First-principles data

Task: estimate the DFT-PBEsol result for K4AuICl2 (P2/m).
Answer: volume 35 Å³ per atom